[DFT (PBE)] SiC (silicon carbide) (R-3m, #166), (11-20) facet, t_film = 7.7 Å: mean nearest-neighbour (NN) spacing = 1.692 angstrom, slab thickness d between the centres of the outermost atoms = 6.383 angstrom, min. internuclear distance = 1.361 angstrom
[PET-OMat-S (machine-learned potential)] AuCuSn2 (Imm2, #44) (remark: without LO-TO splitting): highest-frequency Γ mode without LO–TO splitting = 213 cm⁻¹
[DFT (PBE)] hexagonal molybdenum phosphide: electronic density of states near the Fermi level (within about 0.2 eV) = 0.404 states/eV per atom, mean Fermi velocity ⟨v_F⟩ = 6.046 10⁵ m/s
[revPBE] TaWS4, point defect Cl_S (next to 1 Ta and 2 W) in a sheet, 4.17% Cl doping: electronic density of states near the Fermi level (within about 0.4 eV) = 0.358 states/eV per atom
[DFT-LDA] GeBi2Te4 (R3m, #160): formation enthalpy = -0.15 eV atom⁻¹ [experiment: GeBi2Te4 (R-3m): formation enthalpy -114 kJ/mol]
[DFT (PBE)] CrB-type NbB (Cmcm), C substituting for B, 1 in 14: electronic density of states near the Fermi level (within about 0.4 eV) = 0.257 states/eV per atom
[SCAN] GaAlNP(11-20) slab (P3m1, #156), t_film = 7.0 Å: theoretical energy gap = 1.81 eV
[DFT-LDA] LiMg7 (P-6m2, #187), +0.5% biaxial strain in the (0001) plane: electronic density of states near the Fermi level (within about 0.4 eV) = 0.396 states/eV per atom
[MACE-MPA-0 (machine-learned potential)] Cs2PdCl4 (cesium tetrachloropalladate(II)) (P4/mmm, #123), neutral point defect Vac_Cs, 28-atom host supercell, chemical potentials taken from the elemental phases: defect formation energy = 3.80 eV
[DFT (PBE)] Sc2Nb2AuAg (Cm, #8): formation enthalpy = -0.11 eV atom⁻¹
[r²SCAN+rVV10] CrO3 (chromium trioxide) (Ama2, #40), neutral point defect Vac_O (site 3 of 3), simulation box of 32 atoms: average outward breathing displacement of the defect's nearest neighbours = -0.482 angstrom, largest host-atom relaxation distance = 1.911 angstrom
[r2SCAN meta-GGA] α-cristobalite SiO2 (P41212), (100) surface, 5.0 Å film (remark: doubtful: it includes the strain energy of another functional's geometry): E_surf = 0.80 J/m2 [experiment: SiO2 (phase not stated): mean surface energy 0.287 J/m²]